When the (10-10) surface of BaTlSb (P63mc) (12.6 Å film) is calculated with vdW-DF3-opt2, the electron affinity is 3.14 eV.
We ran PBEsol+D3 on the (100) facet of Cd2Hg3Te5 (cadmium mercury telluride) (Imm2, no. 44) (t_film = 4.6 Å) and found that its electron affinity is 3.35 eV.
We ran rSCAN on a sheet of SnPtSe4 and found that its electron affinity is 4.81 eV.
When Y5CN4(11-20) (R-3m, no. 166) (t_film = 6.9 Å) is calculated with HSE06 hybrid DFT (remark: doubtful), the electron affinity is 2.59 eV.